Calculated properties

According to r2SCAN + T-matrix and Boltzmann transport, a Li interstitial defect in beta-Si3N4 (net charge +1 per defect, number density 1 x 10^20/cm^3, scattering by free charge carriers excluded) (remark: this method missed its lab check on dopants that give free carriers; the defect's scattering is probably a little low; this method makes the pure crystal's conductivity far too high; rough, as an atom is too loosely held to be harmonic) has an in-plane (⊥ c) lattice thermal conductivity at 300 K of 120 W/mK and a c-axis lattice thermal conductivity κL at 300 K of 278 W/mK.
According to r2SCAN + T-matrix and Boltzmann transport, a Cl substitutional on C in 4H-SiC in P63mc (4H polytype, C(h) site, q = +3, no phonon-carrier scattering, directionally averaged) (remark: this method missed its lab check on dopants that give free carriers; the defect's scattering is probably a little low) has a phonon thermal conductivity at 300 K and a defect density of 1 × 10¹⁷ cm⁻³ of 428 W/mK, a lattice thermal conductivity κL (300 K, 1e18 defects/cm³) of 420 W/mK, a κph (T = 300 K, n_def = 1 × 10¹⁹ cm⁻³) of 366 W/mK, a phononic thermal conductivity at 300 K with 1 × 10²⁰ defects per cubic centimeter of 228 W/mK and a lattice part of the thermal conductivity at 300 K with 1 × 10²¹ defects per cm³ of 105 W/mK.